formula, symmetry, case, expt., functional, remark, result
TmNiB2, Pnma, -, -, DFT-PBE, -, lattice parameter a 5.896 Å; cell length b 5.139 Å; c-axis lattice parameter 6.012 Å
Ba2HfZrO6, P4/mmm, +2.25% uniaxial strain along [001], -, DFT-r2SCAN, -, calculated minimum direct band gap 4.047 eV
InGaN2, R3m, -, -, PET-OMat-S (machine-learned potential), without LO-TO splitting, top zone-centre optical mode 621 cm^-1
hexagonal Ge2Sb2Te5, -, +2% [1-100] uniaxial strain, "unstrained Ge2Sb2Te5 (hexagonal, P-3m1): optical gap 0.5 eV", r2SCAN+rVV10, doubtful: the gap is so narrow that the bands may be crossed or inverted, calculated bandgap energy 0.13 eV
Ag2MnGeTe4, I-42m, -, -, PET-OMat-S (machine-learned potential), not the ground state, average volume per atom 26.6 A^3/atom
FePdCo2, I4/mmm, +2.4% biaxial (001) strain at constant perpendicular cell length, -, DFT-r2SCAN, -, net magnetic moment μ 1.79 μB/atom
ZnSiO3, R32, -, -, MACE-MPA-0 (machine-learned potential), without LO-TO splitting, top zone-centre optical mode 784 cm^-1
TiRuNi2Si8, Cmmm, P = 16 GPa, -, revPBE, -, density of states N(E) averaged over approximately EF ± 0.4 eV 0.278 states/eV per atom
Bi4Ti3O12, C2/m, -, Bi4Ti3O12 (phase not stated): band gap 3.1 eV, PBE+U, -, calculated bandgap energy 1.90 eV
HCrO2, Cmcm, -, -, DFT (LDA), -, net magnetic moment μ 0.75 μB/atom
Sr2ZrRuO6, P4/mmm, P = 4 GPa, -, DFT-PBE, doubtful, density of states N(E) averaged over approximately EF ± 0.2 eV 0.296 states/eV per atom; largest on-site spin moment 1.330 Bohr magnetons
Pb2BiAsS6, C2/m, -, -, DFT-PBE, -, heat of formation -0.11 eV per atom
MnFe2Co2Ni7, Amm2, -, -, SevenNet-0 (machine-learned potential), without LO-TO splitting, top zone-centre optical mode 286 cm^-1
Pb2HfNbO6, P4/mmm, "[110], [001] shear strain component = +4.5%", -, DFT-PBE, -, average nearest-neighbor distance 2.180 Å; shortest center-to-vertex distance in the O coordination polyhedron 2.035 Å; distance from O to its farthest first-shell neighbor 2.096 Å
InGaAl2S6, R3, -, -, MACE-MPA-0 (machine-learned potential), -, lowest optical-branch frequency at the BZ center (negative for an imaginary mode) 87.68 cm^-1
AlBNP, P-6m2, P = 1 GPa, -, PBEsol+D3(BJ), -, calculated bandgap energy 0.67 eV